V_O near the a-HfO2/a-Al2O3 interface, site in the amorphous HfO2 film, 1.7 Å off interface 2, bonds to 1 aluminum and 2 hafnium / HSE06 hybrid DFT (remark: one site in one model; the glass itself may hold the carrier; includes a wider rearrangement of the stack; the carrier is trapped on other atoms nearby; not converged with the cell's size; this method missed its lab check; includes rebonding) / unrelaxed trap level (0 → +1, initial-state geometry) above the valence band top of amorphous HfO2 1.72 eV / ionic relaxation energy in charge state +1 after a vertical transition from charge state 0 3.12 eV / configuration coordinate displacement ΔQ for the +1/0 transition 28.3 amu^½ Å
amorphous Ta2O5 surface with an OH density of 4.7 nm⁻², reaction Mo(PhEt)2 → Mo(PhEt)* + PhEt (Mo(PhEt)2 = bis(ethylbenzene)molybdenum), 1.27 nm² supercell / HSE06-D3(BJ)//r2SCAN+rVV10 (remark: r2SCAN+rVV10 missed its lab check on barriers; a lower path may exist; from a constrained structure, not a true saddle; one patch of a glass that a learned potential made; the slab has a lower form) / transition-state level, with the zero of energy at the separated reactants 1.23 eV
reaction Co(CO)(NO)(N2)(g) → Co(CO)(N2)(g) + NO(g) / ωB97M-V//ωB97X-D3(BJ) (remark: not checked against measurements; the double hybrid and the other functionals disagree; spin-contaminated) / bond dissociation energy at 0 K 1.45 eV
the reaction N2H4* + F* → NH2NH* + HF* on Rh(111) / harmonic transition-state theory on RPBE//rev-vdW-DF2 (remark: a lower minimum than the products' lies just after the saddle) / base-10 logarithm of the per-site reverse rate constant in s⁻¹ at 300 °C and unit coverages 7.7
AlFI(ads) → AlI(ads) + F(ads) on RhAl(110) with mixed Al/Rh termination / r2SCAN+rVV10//rev-vdW-DF2 (remark: the same calculation in rev-vdW-DF2 missed its lab check; a pose with a barely broken bond is lower) / activation energy (E_a) relative to the adsorbed reactant state 1.10 eV
monoclinic (P21/c) ZrO2 with Sr on 3.12% of the cation sites and Mo on 3.12% of the cation sites, stress-free, one quasi-random Zr30SrMoO64 cell / r2SCAN+rVV10 / lattice parameter β of the monoclinic cell 98.9 deg / volume/cation 35.13 Å3
ligand dissociation (Al(N(CH3)2)3Cl* → Al(N(CH3)2)2Cl* + N(CH3)2*) on the Al/Sc termination of Al3Sc(111) / RPBE//rev-vdW-DF2 / activation energy (E_a) relative to the adsorbed reactant state 0.68 eV
gaseous SeHF / PBE0-D3(BJ) / Se-H bond distance, center to ligand 1.472 Å / Se-F bond distance, center to ligand 1.753 Å / partial charge on the central Se from IAO population analysis 0.40 e / net atomic charge of the central selenium atom by Bader partitioning 0.70 e
pristine TiN(100), ordered monolayer of the carboxylic acid C13H26O2 (R-COOH → RCOO* + ½ H2, R = dodecyl), coverage 4.48 molecules nm⁻², 2 per surface cell / rev-vdW-DF2 (remark: not checked against measurements) / grafting energy per molecule from the vapour onto the ungrafted surface (favourable when negative) -3.25 eV / reaction energy per unit area relative to the uncoated surface and gas-phase molecules (negative = favorable) -14.6 eV/nm² / work function Φ of the uncoated substrate 3.19 eV
amorphous SiO2 surface with an OH density of 4.1 nm⁻², WF6 adsorbed on a full inhibitor layer of (dimethylamino)trimethylsilane (bound by SiMe3(NMe2) + H* → SiC3H9* + C2H7N; 2.8 per nm²), 1.45 nm² supercell / r2SCAN+rVV10 (remark: one patch of a glass that a learned potential made; the slab has a lower form) / nearest-neighbour distance from the molecule's F to inhibitor H 2.63 Å / height of the precursor W atom above the topmost heavy atom of the undisturbed layer 1.2 Å / Bader net charge of the adsorbate -0.04 e
gaseous Mo(O)Et⁺, rearranged, cation of: ethyloxomolybdenum / ωB97M-V//ωB97X-D3(BJ) (remark: a ground state's spin is unsure) / ground state multiplicity M 1
free pair of neutral nitrogen and argon atoms, CM-frame energies, classical scattering off the repulsive wall of the lowest electronic state found / scalar-relativistic MP2 (remark: not checked against measurements) / momentum-transport cross section for collisions at 100 eV 2.06 Å² / momentum-transport cross section for collisions at 300 eV 1.18 Å² / momentum-transport cross section for collisions at 1000 eV 0.484 Å² / momentum-transport cross section for collisions at 3000 eV 0.189 Å²
a free-standing (110) film of 6 cation layers cut from tetragonal (P42/nmc) HfO2, indexed on a 3.6 × 3.6 × 5.2 Å cell, with 4 H2O taken up on each face per 26 Å² cell / LDA on r2SCAN+rVV10 geometries (remark: the same calculation in r2SCAN+rVV10 missed its lab check) / surface energy γ (mean of both faces, relative to the crystal and free H2O at 0 K) -1.93 J/m²
reaction NbCp(CO)4* → Nb(cyclo[CCHCHCHCH])(CO)4* + H* on Si-terminated NbSi2(10-12) / rev-vdW-DF2 (remark: this method missed its lab check; the surface itself rearranges; the barrier may be far too high, as the path may not begin at the reactant's lowest pose; only an estimate, as no saddle converged) / activation energy (E_a) relative to the adsorbed reactant state 0.80 eV / transition-state energy referenced to the vapour-phase reactant -0.79 eV
zirconium trialuminide (Al3Zr) (I4/mmm), off-stoichiometric, +0.2 at.% Zr, Strukturbericht D0_23 / r2SCAN + dilute-defect thermodynamics (remark: this method missed its lab check on diffusion in compounds; a lower path may exist) / Q_eff ∥ c (300 °C, Al antisite-vacancy pair, formation + migration) 11.60 eV / Q_eff for c-axis diffusion via divacancies at 300 °C, E_f + E_m 6.85 eV / apparent activation energy for diffusion parallel to c by the Al interstitial mechanism at 300 °C, formation and migration energies combined 4.09 eV / apparent activation energy for diffusion parallel to c by the Zr interstitial mechanism at 300 °C, formation and migration energies combined 6.98 eV
the gas-phase reaction AlMe3(PH3) → AlMe3 + PH3 / ωB97M-V//PBE0-D3(BJ) (remark: this method missed its lab check) / ΔH_diss(298 K) of the bond 37.8 kJ mol⁻¹ / G(products) − G(reactants) at 298 K and 1 bar -5 kJ mol⁻¹ / G(products) − G(reactants) at 500 K and 1 bar -33 kJ mol⁻¹ / G(products) − G(reactants) at 700 K and 1 bar -60 kJ mol⁻¹
reaction Al(Me-amd)(CH3)* → Al(CH3)* + Me-amd* on Al-terminated θ-CuAl2(001), Me-amd: N,N'-dimethylacetamidinate / rev-vdW-DF2 (remark: this method missed its lab check) / activation energy (E_a) relative to the adsorbed reactant state 0.54 eV
gas-phase dissociative ionization e⁻ + MeCpH → C6H7⁺ (SMILES [CH2]C1=CC=CC1) + H + 2 e⁻, parent molecule: 1-methylcyclopentadiene / ωB97M-V//ωB97X-D3(BJ) / thermochemical threshold at 0 K 10.37 eV
Gd,Ce-codoped polar orthorhombic (Pca2_1) Hf0.5Zr0.5O2 with Gd on 12.5% and Ce on 6.25% of the cation sites and compensating vacancies on 3.12% of the O sites, unstressed, one Hf13Zr13Gd4Ce2O62 special quasi-random structure, single-domain, long axis labelled 1, positive 3 along the polarization relative to the fluorite parent phase / r2SCAN+rVV10 (remark: the polar phase is strongly distorted; a more distorted form of the stress-free polar phase is lower) / frozen-ion elastic constant C33 430 GPa
non-polar orthorhombic (Pbcn) HfO2 with Nb on 12.5% of the cation sites and N on 6.25% of the anion sites, stress-free, one quasi-random Hf28Nb4O60N4 cell / DFT (PBEsol) (remark: not checked against measurements) / energy difference from the polar Pca2_1 phase, E − E(Pca2_1) 58.7 meV per formula unit
amorphous In-Zn oxide (In:Zn = 1:2), O atom (neighbours Zn at 1.92 Å (which has 3 O), Zn at 1.96 Å (4 O), Zn at 2.03 Å (4 O), Zn at 2.06 Å (5 O); 2.75 Å from the defect) at an O vacancy (charge +2; the missing O was bonded to 1 In and 3 Zn; nearest metals In at 2.3 Å, Zn at 2.4 Å, Zn at 2.5 Å, Zn at 2.7 Å and Zn at 3.3 Å) / r2SCAN meta-GGA (remark: such values missed their lab check; a learned potential made the glass) / ¹⁷O quadrupole coupling constant (C_Q) 3.27 MHz / η (EFG) 0.13
gaseous AlCl2(NC4H8)⁺, doublet, cation of: dichloro(pyrrolidino)aluminium / ωB97X-D3(BJ) / aluminum–chlorine distance (centre to ligand) 2.036 Å / distance between the aluminum and nitrogen atoms 1.895 Å / Cl–Al–Cl angle 134 deg / Cl–Al–N angle 113 deg
the aqueous cleavage of the Ge-Ge bond of GeH(GeH3)F-GeH3 (a cluster model of germanium) by F⁻, 3 further explicit waters, etchant at 1 mol/L, associative path / r2SCAN-D4/SMD//B3LYP-D4 (remark: this method missed its lab check; the change with temperature is unreliable; ωB97M-V's barriers for Ge and SiGe are far above those from measured etch rates) / base-10 logarithm of the per-bond Eyring rate in s⁻¹ at 80 °C and an etchant concentration of 1 mol L⁻¹ -6.2
gaseous BH3(NHMe2), name: (dimethylamine)trihydridoboron / B2GP-PLYP-D3(BJ)//ωB97X-D3(BJ) (remark: not checked against measurements) / vertical IP 10.31 eV / IE_ad 8.81 eV
Si(OSiH3)3-OH + 2 HF reaction (aqueous, Si-O cleavage, SiO2 cluster model), 3 additional explicit water molecules, 1 M preassociated etchant, associative pathway / PBE0-D3(BJ)/SMD//B3LYP-D4 (remark: this method missed its lab check) / ΔG‡ at 25 °C (maximum rise in G from the reactants or any prior minimum) 70.7 kJ mol⁻¹ / per-bond log10 TST rate (rate in s⁻¹) for 1 M preassociated etchant at T = 25 °C 0.4
tungsten aluminium boride MAB phase / r2SCAN meta-GGA (remark: not checked against measurements) / percentage Al s character of the projected density of states at the Fermi level 2 % / Al p contribution to the projected density of states at the Fermi level 14 % / Al-d fraction of the projected DOS at the Fermi energy 1 % / B p contribution to the projected density of states at the Fermi level 9 % / W-d fraction of the projected DOS at the Fermi energy 72 %
the gas-phase insertion ScCl3 + SiF2 → Sc(SiClF2)Cl2 / r2SCAN-D4 on a saddle from the learned potential OrbMol-v2 (remark: not checked against measurements; DFT didn't confirm this saddle) / electronic energy of the transition state for step 2 of 2 on the singlet pathway relative to the separated reactants -95.7 kJ mol⁻¹
nickel monosilicide (NiSi) (Pnma), freestanding 1.84-nm-thick (010)-oriented thin film, 11 atomic layers thick, top surface covered by an ordered oxygen overlayer at 3.5 atoms nm⁻², T = 300 K, current ∥ [100] / RPBE on rescaled r2SCAN geometries (remark: not checked against measurements) / ballistic conductance divided by width (G_b/W) 11.3 G₀/nm / ballistic conductance per unit area 0.468 ×10¹⁵ S/m² / ballistic conductance per unit area normalised by its bulk value 0.734 / σ/σ_bulk in the constant relaxation time approximation with τ = τ_bulk 0.520 / G_bal/G_bal,clean along the same crystal direction 0.792
RuAl(110) slab with one B atom substituted at the Ru site 4.2 Å below its Al/Ru-terminated surface, off-site relaxation of B / rev-vdW-DF2 / height of the boron atom over the uppermost atoms of the pristine surface -3.46 Å / Δr(B) relative to the lattice site 1.00 Å / nearest-neighbor B–Al distance 2.12 Å / nearest-neighbor B–Ru distance 2.25 Å / AIM atomic charge q_B -0.69 e / maximum host-atom displacement 0.53 Å
CHCHCHCHCHC on the Si-terminated C49-TiSi2(021) surface (a < c < b) / rev-vdW-DF2 (remark: this method missed its lab check) / ΔE_f [CH4(g)/H2(g) reference] 6.28 eV
a-InGaZnO4, Ga atom (bonded to 4 O; 3.22 Å from the defect) at interstitial H (charge -1; as H on metal; nearest metals Ga at 1.7 Å, Zn at 1.7 Å, Zn at 2.8 Å, Ga at 3.1 Å and Zn at 3.2 Å) / r2SCAN meta-GGA (remark: such values missed their lab check; a learned potential made the glass; usually not the lowest form at this charge) / C_Q(⁷¹Ga) 12.8 MHz / η (EFG) 0.48
gas-phase reaction SiCl(OH)3 → SiCl(OH)2 + OH / PBE0-D3(BJ) / Si-L bond length in the reactant (L = leaving ligand, bound through O) 1.620 Å / summed Wiberg-Mayer bond order to the departing ligand 0.80 / relaxed force constant of the bond that breaks 518 N/m / sum of Bader atomic charges over the leaving ligand in the reactant -0.81 e / electronic bond dissociation energy without fragment relaxation 556 kJ mol⁻¹